According to HSE06 on r2SCAN+rVV10 geometries, a WSe2 multilayer of 6 layers in the AbA BcB CaC BcB AbA BcB stacking order (stacking listed bottom to top, anions in uppercase) (remark: not checked against measurements) has a share of the conduction band minimum on layer 5 from the bottom of 29 % and a share of the conduction band minimum on layer 6 from the bottom of 9 %.